DFT results

Q: What does HSE06 give for Nb2AlSiGe (Imm2)?
A: The computed E<sub>g</sub> is 0.00 eV.

Task: estimate the r2SCAN result for ZnSr<sub>2</sub>O<sub>2</sub>Br<sub>2</sub> (C2/m) ((100) in-plane biaxial strain of +1%, no out-of-plane cell relaxation).
Answer: strain energy per atom 1.248 meV atom⁻¹ and mean in-plane stress σ<sub>∥</sub> (positive = tensile) 0.891 GPa